Simulation summary

formula	space group	functional	remark	formation energy [eV/atom]
LiGe2N3	Cmc21	SCAN	doubtful: it includes the strain energy of another functional's geometry	-0.4
CrSbO2F2	C2/c	PBE+U	-	-2.4